First-principles data

a learned potential, on a structure that the potential relaxed and DFT didn't predicts that CaTl2 (P6222) has a volume by a learned potential, on a structure that it relaxed and DFT didn't of 28.00 Å³ per atom, a formation energy by a learned potential, on a structure that it relaxed and DFT didn't of -0.318 eV per atom and an energy above rivals by a learned potential, on a structure that it relaxed and DFT didn't of 64 meV per atom. a learned potential, on a structure that the potential relaxed and DFT didn't gives YSiTe (P-3m1) a volume by a learned potential, on a structure that it relaxed and DFT didn't of 26.24 Å³ per atom, a formation energy by a learned potential, on a structure that it relaxed and DFT didn't of -0.871 eV per atom and an energy above rivals by a learned potential, on a structure that it relaxed and DFT didn't of 270 meV per atom. a learned potential, on a structure that the potential relaxed and DFT didn't gives rhombohedral Cs4Ti3Te8 (R-3m, no. 166) a volume by a learned potential, on a structure that it relaxed and DFT didn't of 33.69 Å³ per atom, a formation energy by a learned potential, on a structure that it relaxed and DFT didn't of -0.868 eV per atom and an energy above rivals by a learned potential, on a structure that it relaxed and DFT didn't of 158 meV per atom. a learned potential, on a structure that the potential relaxed and DFT didn't predicts that Sc6MgB10S2 (P-6m2) has a volume by a learned potential, on a structure that it relaxed and DFT didn't of 11.31 Å³ per atom, a formation energy by a learned potential, on a structure that it relaxed and DFT didn't of -0.974 eV per atom and an energy above rivals by a learned potential, on a structure that it relaxed and DFT didn't of 129 meV per atom. a learned potential, on a structure that the potential relaxed and DFT didn't gives hexagonal W2OsN (P6_3/mmc, no. 194) a volume by a learned potential, on a structure that it relaxed and DFT didn't of 12.49 Å³ per atom, a formation energy by a learned potential, on a structure that it relaxed and DFT didn't of -0.210 eV per atom and an energy above rivals by a learned potential, on a structure that it relaxed and DFT didn't of -20 meV per atom. a learned potential, on a structure that the potential relaxed and DFT didn't gives hexagonal Cu6BeGe2 (P-62m, no. 189) a volume by a learned potential, on a structure that it relaxed and DFT didn't of 12.17 Å³ per atom, a formation energy by a learned potential, on a structure that it relaxed and DFT didn't of 0.039 eV per atom and an energy above rivals by a learned potential, on a structure that it relaxed and DFT didn't of 89 meV per atom. a learned potential, on a structure that the potential relaxed and DFT didn't gives cubic Zr3RuRhIn (F-43m, no. 216) a volume by a learned potential, on a structure that it relaxed and DFT didn't of 19.10 Å³ per atom, a formation energy by a learned potential, on a structure that it relaxed and DFT didn't of -0.514 eV per atom and an energy above rivals by a learned potential, on a structure that it relaxed and DFT didn't of 149 meV per atom. a learned potential, on a structure that the potential relaxed and DFT didn't gives Gd6AlRu2N9 (Immm) a volume by a learned potential, on a structure that it relaxed and DFT didn't of 13.31 Å³ per atom, a formation energy by a learned potential, on a structure that it relaxed and DFT didn't of -1.241 eV per atom and an energy above rivals by a learned potential, on a structure that it relaxed and DFT didn't of 137 meV per atom. a learned potential, on a structure that the potential relaxed and DFT didn't gives MgHf3Rh3AgSb4 (R3m) a volume by a learned potential, on a structure that it relaxed and DFT didn't of 20.57 Å³ per atom, a formation energy by a learned potential, on a structure that it relaxed and DFT didn't of -0.756 eV per atom and an energy above rivals by a learned potential, on a structure that it relaxed and DFT didn't of 107 meV per atom. a learned potential, on a structure that the potential relaxed and DFT didn't predicts that monoclinic Pb2In2Te3 (C2/c, no. 15) has a volume by a learned potential, on a structure that it relaxed and DFT didn't of 33.60 Å³ per atom, a formation energy by a learned potential, on a structure that it relaxed and DFT didn't of -0.225 eV per atom and an energy above rivals by a learned potential, on a structure that it relaxed and DFT didn't of 114 meV per atom. a learned potential, on a structure that the potential relaxed and DFT didn't predicts that monoclinic ScTa2S6 (C2/m, no. 12) has a volume by a learned potential, on a structure that it relaxed and DFT didn't of 20.27 Å³ per atom, a formation energy by a learned potential, on a structure that it relaxed and DFT didn't of -1.370 eV per atom and an energy above rivals by a learned potential, on a structure that it relaxed and DFT didn't of 45 meV per atom. a learned potential, on a structure that the potential relaxed and DFT didn't gives orthorhombic ScInMoO6 (Pbcn, no. 60) a volume by a learned potential, on a structure that it relaxed and DFT didn't of 11.61 Å³ per atom, a formation energy by a learned potential, on a structure that it relaxed and DFT didn't of -2.481 eV per atom and an energy above rivals by a learned potential, on a structure that it relaxed and DFT didn't of 50 meV per atom.